Computed values

ZrMoIr2Si2 in Pmc21
functional: r2SCAN+rVV10
computed band-gap energy: 0.0 eV